DFT results

We ran EV93 on the (100) surface of KCeSe4 (P4/nbm) (9.4 Å film) and found that its net moment is 0.2 μB per atom.
We ran DFT-LDA on MnSnNi6 (Fm-3m) and found that its net moment is 0.6 μB per atom.
We ran HISS on FeNb2O6 (iron(II) niobate) (C2/m, #12) and found that its net moment is 0.4 μB per atom.
When a CmCl3(0001) slab (P63/m, #176) (film thickness 10.3 Å) is calculated with PBEsol+U, the net moment is 1.8 μB per atom.
When Ca6VS8 (Fm-3m) is calculated with HSE, the net moment is 0.1 μB per atom.
We ran r²SCAN on EuZnAl3 (F222, #22) and found that its net moment is 1.4 μB per atom.
We ran HISS on a Ba2CrO3F(100) slab (P4/nmm, #129) (film thickness 9.8 Å) and found that its net moment is 0.4 μB per atom.
When a (10-11)-cut slab of FeSn (iron monostannide) (thickness ~8 Å, Pb replacing the outermost Sn atoms) is calculated with HSE, the net moment is 1.4 μB per atom.
We ran HSE on an IrCo2NiGa4(10-10) slab (R-3m, #166) (film thickness 4.7 Å) and found that its net moment is 0.5 μB per atom.
We ran HISS on a PbFCl-type NdSF(001) slab (film thickness 6.8 Å) and found that its net moment is 1.0 μB per atom.
When an UPAs(100) slab (P4/nmm, #129) (film thickness 3.8 Å) is calculated with GGA-PBEsol, the net moment is 0.0 μB per atom.
When NbMn2S6 (C2/m) is calculated with HSE06+D3(BJ) (remark: doubtful: the cells may be in different spin or electronic states, so their differences needn't come from the stated change), the net moment is 0.8 μB per atom.
When Co3PtAl4 (R3, #146) is calculated with DFT-LDA, the net moment is 0.0 μB per atom.
We ran HSE on Rb2OsF6 (Fm-3m, #225) and found that its net moment is 0.2 μB per atom.
We ran vdW-DF-C09 on a FePd3Cu(010) slab (Cmcm, #63) (film thickness 8.9 Å) and found that its net moment is 0.8 μB per atom.
When Pd2Ni3 (R-3m) is calculated with vdW-DF2, the net moment is 0.5 μB per atom.
We ran HISS on FeCoNi4 (Pmm2) and found that its net moment is 1.4 μB per atom.
We ran GGA-PBEsol on Pt2PdNi3 (P3m1, #156) and found that its net moment is 0.5 μB per atom.
We ran r2SCAN+rVV10 on an ultrathin sheet of CrTe2I (C2/m, #12) (layer count 1) and found that its net moment is 0.8 μB per atom.
When CrInSe3 (Cmc21) is calculated with r2SCAN+rVV10, the net moment is 0.6 μB per atom.
We ran r²SCAN on Ir3Co (R-3m) and found that its net moment is 0.5 μB per atom.
We ran HSE on a CaCoF4(001) slab (I41/a, #88) (film thickness 8.2 Å) and found that its net moment is 0.5 μB per atom.
We ran DFT-LDA on LiSr2RuO6 (I4/m, #87) and found that its net moment is 0.0 μB per atom.
When an YCo2Ga2(100) slab (I4/mmm, #139) (film thickness 4.0 Å) is calculated with r²SCAN (remark: doubtful), the net moment is 0.5 μB per atom.
We ran r²SCAN on the (10-10) surface of RbNiBr3 (rubidium nickel tribromide) (P63/mmc, #194) (film thickness 18.8 Å) (remark: not the ground state) and found that its net moment is 0.4 μB per atom.
We ran r2SCAN+D3(BJ) on Li3OsO4 (C2/m) (remark: not the ground state) and found that its net moment is 0.3 μB per atom.
We ran r²SCAN on the (100) surface of U2SbN2 (I4/mmm) (5.7 Å film) and found that its net moment is 0.8 μB per atom.
When FeZn2 (Cmcm, #63) is calculated with HSE, the net moment is 0.9 μB per atom.
We ran PBEsol+SOC on Np2NSb (R-3m, #166) and found that its net moment is 1.5 μB per atom.
When a (101)-cut slab of CaCu4Zn2 (approximately 8 Å thick, indexed in the ordered unit cell, with Mn on the outermost Cu sites) is calculated with r²SCAN, the net moment is 1.2 μB per atom.
When the (110) surface of Nb5WMn4 (P4/mmm) (8.7 Å film) is calculated with GGA-PBEsol, the net moment is 0.2 μB per atom.
We ran GGA-PBEsol on V2MoWO10 (P-4) and found that its net moment is 0.1 μB per atom.